Computed values

PBEsol predicts that HMnO2 (Cmcm) (on the lattice of HCoO2) has a density of states within about 0.2 eV of the Fermi level of 0.379 states/eV per atom, a spin polarisation near the Fermi level of -42.68 % and a largest spin moment on one atom of 2.098 μB.